First-principles data

| formula | space group | method | calculated bandgap energy [eV] |
|---|---|---|---|
| Sn2AgBaS6 | C2/c | HSE06 | 0.00 |
| LuCm(PO4)2 | I-4m2 | r²SCAN | 4.72 |